{"formula": "Sn₂Pb₂Se₂STe", "sg": "Pmm2", "xc": "PET-OMat-S (machine-learned potential)", "excess enthalpy over a mechanical mixture of Pmm2 Pb₂Sn₂S₃Te and Pmm2 Pb₂Sn₂Se₃Te [meV atom⁻¹]": -3.494}
{"formula": "Sn₄Pb₄SeS₅Te₂", "sg": "Fmm2", "xc": "Hartree-Fock", "remark": "doubtful: it includes the strain energy of another functional's geometry", "excess enthalpy over a mechanical mixture of Pmm2 Pb₂Sn₂S₃Te and Pmm2 Pb₂Sn₂Se₃Te [meV atom⁻¹]": -0.953}